DFT results

1. Hf₂CoGe₂ (Cmmm), Fe dopant on a Co site (FeCo), 1 in 6: DFT (r2SCAN) substitutional energy -0.2 eV
2. GaAl₄P₄Sb (Cm), neutral P vacancy defect (VP) (site 1 of 4), 30-atom cell: PBEsol+D3(BJ) theoretical E_gap (HOMO-LUMO) 0.000 eV
3. Mg5BeS3Te3 (Cm): DFT-PBEsol hole conductivity effective mass (directional harmonic mean) 0.625 m_0, median optical transition energy 5.418 eV
4. MnNi₃Zn₂ (P3̄m1), (101̄0) facet, 7.0 Å film: HSE12 density of electronic states g(E) within roughly 0.2 eV on either side of the Fermi level 0.160 states/eV per atom, electron spin polarization in an energy window around E_F 45.96 %, largest local magnetic moment (spin contribution) 4.279 Bohr magnetons
5. Hf₃Fe₂In₃ (P31m): hybrid DFT (HSE06) density of electronic states g(E) within roughly 0.4 eV on either side of the Fermi level 0.552 states/eV per atom
6. Sr₂MnTeO₆ (I4/m), (100) facet, 11.2 Å film: DFT-PBEsol (remark: not the ground state) net magnetic moment μ 0.4 μB/atom
7. Sn₂HgBi₂ (P4/mbm): DFT (r2SCAN) lattice parameter along the a axis 8.774 angstrom, unit-cell parameter c 3.986 angstrom, mass density 9.266 g cm⁻³, average nearest-neighbour interatomic distance 3.249 angstrom, minimum atomic pair distance r_min 3.217 angstrom
8. Ir2RhCo3 (P3m1), (11-20) surface, 7.9 Å film: DFT-PBEsol net magnetic moment μ 0.9 μB/atom
9. Pt3Cu4 (I4/mmm): SevenNet-0 (machine-learned potential) volume per atom 13 Å³ per atom
10. Be₁₂Mo (I4/mmm), neutral Be-on-Mo antisite defect (BeMo), 52-atom cell: mBEEF density of electronic states g(E) within roughly 0.4 eV on either side of the Fermi level 0.152 states/eV per atom
11. W₂Se₃Te (P2/m), two-dimensional crystal, 1 layer: HSE06+D3(BJ) electron band mass 0.35 m_0
12. Cs2H2SSe (P1): DD-r2SCANH theoretical widest DOS gap near the Fermi level E_F 5.551 eV, theoretical E_gap (HOMO-LUMO) 5.551 eV